Simulation summary

## Ca2SnSe4 (Cmmm, No. 65), (201) face
r²SCAN+rVV10 results
E_surf: 0.41 J/m²